Computed values

Q: What does r2SCAN+rVV10 give for the point defect Zn_As in monoclinic arsenic telluride (4i Wyckoff site, 6 Te neighbours, mean distance 2.88 Å)?
A: The distance from the Zn atom to its nearest neighbour, Te (charge +1) is 2.56 Å, the displacement of the Zn atom from the lattice site (charge +1) is 0.88 Å, the distance from the Zn atom to its nearest neighbour, Te (charge -1) is 2.61 Å and the displacement of the Zn atom from the lattice site (charge -1) is 0.71 Å.

Task: estimate the HSE06 result for Zn on Ge's site in alpha-GeTe (R3m).
Answer: distance from the Zn atom to its nearest neighbour, Te (charge 0) 2.65 Å and displacement of the Zn atom from the lattice site (charge 0) 0.50 Å